PET-OMAD-S (machine-learned potential) run on Cs2SrCdSb2 (#115) finished: average volume per atom = 39.7 Å³/atom